Simulation summary

Task: estimate the SevenNet-0 (machine-learned potential) result for CsRbH2 (P4/mmm).
Answer: ΔH$_{mix}$ relative to RbH (Fm$\bar{3}$m) and CsH (Fm$\bar{3}$m) 4.136 meV/atom